crystal	space group	theory	E_f [eV atom⁻¹]
Mg6In5Ga	C2/m	r2SCAN meta-GGA	-0.1